Q: What does r2SCAN+rVV10 give for AuPtSr2 (Fm-3m)?
A: The maximum plasma frequency over all directions is 5.30 eV.

Task: estimate the r2SCAN+rVV10 result for Ba2NbO6Ta (Fm-3m).
Answer: maximum plasma frequency over all directions 4.76 eV

Q: What does r2SCAN+D4 give for HfY (P4/nmm)?
A: The maximum plasma frequency over all directions is 3.45 eV, the resistivity scaling figure of merit ρ0 × λ is 13.1 10⁻¹⁶ Ω m², the product of bulk resistivity and mean free path along the most favourable axis is 12.9 10⁻¹⁶ Ω m² and the ρ0λ along the worst transport axis is 13.6 10⁻¹⁶ Ω m².

Q: What does r2SCAN+D4 give for copper(I) telluride (P-3m1)?
A: The maximum plasma frequency over all directions is 6.62 eV, the resistivity scaling figure of merit ρ0 × λ is 10.3 10⁻¹⁶ Ω m², the product of bulk resistivity and mean free path along the most favourable axis is 10.0 10⁻¹⁶ Ω m² and the ρ0λ along the worst transport axis is 10.5 10⁻¹⁶ Ω m².

Q: What does r2SCAN+rVV10 give for MgCdIn2 (F-43m)?
A: The maximum plasma frequency over all directions is 9.08 eV.

Q: What does r2SCAN+D4 give for PtTe (R-3m)?
A: The maximum plasma frequency over all directions is 5.35 eV, the resistivity scaling figure of merit ρ0 × λ is 15.0 10⁻¹⁶ Ω m², the product of bulk resistivity and mean free path along the most favourable axis is 11.7 10⁻¹⁶ Ω m², the ρ0λ along the worst transport axis is 34.6 10⁻¹⁶ Ω m² and the average in-plane plasma frequency is 5.35 eV.

Q: What does r2SCAN+D4 give for IrTe2 (P-3m1)?
A: The maximum plasma frequency over all directions is 5.43 eV, the resistivity scaling figure of merit ρ0 × λ is 13.5 10⁻¹⁶ Ω m², the product of bulk resistivity and mean free path along the most favourable axis is 11.4 10⁻¹⁶ Ω m² and the ρ0λ along the worst transport axis is 21.1 10⁻¹⁶ Ω m².

Q: What does r2SCAN+rVV10 give for Bi5Nd3Sc (P63/mcm)?
A: The maximum plasma frequency over all directions is 5.55 eV and the largest minus smallest principal plasma frequency is 3.47 eV.

Q: What does r2SCAN+rVV10 give for Au2Cd3 (P-3m1)?
A: The maximum plasma frequency over all directions is 7.54 eV.

Q: What does r2SCAN+rVV10 give for AsBaSr2 (R-3m)?
A: The maximum plasma frequency over all directions is 1.31 eV.

Task: estimate the r2SCAN+rVV10 result for Ca2TiNbO6 (R-3).
Answer: maximum plasma frequency over all directions 3.44 eV

Task: estimate the r2SCAN+D4 result for 1T-germanium ditelluride.
Answer: maximum plasma frequency over all directions 4.97 eV, resistivity scaling figure of merit ρ0 × λ 15.8 10⁻¹⁶ Ω m², product of bulk resistivity and mean free path along the most favourable axis 13.3 10⁻¹⁶ Ω m² and ρ0λ along the worst transport axis 25.7 10⁻¹⁶ Ω m²